Compound; Space group; Case; Method; Remark; Result
HfTi2SiO8; Pmmm, No. 47; at p = 7.5 GPa; PBEsol; -; computed band gap Eg 1.32 eV
HfSiC2; P3m1, No. 156; -; revPBE; doubtful: it includes the strain energy of another functional's geometry; E_form -0.11 eV atom⁻¹